Calculations on a Ga atom (bonded to 4 O; 2.93 Å from the defect) at an O vacancy holding one H (charge +1; as H on metal; the missing O was bonded to 1 In, 1 Ga and 2 Zn; nearest metals Zn at 1.9 Å, Zn at 1.9 Å, In at 2.3 Å, Ga at 2.9 Å and Ga at 3.6 Å) in amorphous multicomponent oxide with In, Ga and Zn cations in a mole ratio of 1:1:2 with LAK on r2SCAN geometries (remark: such values missed their lab check; a learned potential made the glass) yield a ⁷¹Ga QCC (C_Q) of 32.0 MHz.